First-principles data

Within DFT-HSE06, Cl on C's site next to a vacancy of Si in 4H-SiC (P63mc) (4H polytype, charge +2, spin 3/2, on the hexagonal site of Si and the quasi-cubic site of C, about Cs symmetry, nucleus: C with 3 Si at 1.84 to 1.85 Å, with the most spin, mean of 3 alike) (remark: a state with opposed spins is lower; the ground state is unsure) is found to have an isotropic HFCC for ¹³C of 32.8 MHz, a dipolar part of the ¹³C hyperfine interaction, (A∥ − A_iso)/2 of 21.4 MHz, a spin-up minus spin-down electron count in the atom's Voronoi cell of 0.757 electrons, a Ns↑ − Ns↓ in the atom's PAW sphere of 0.026 electrons and a Np↑ − Np↓ in the atom's PAW sphere of 0.364 electrons.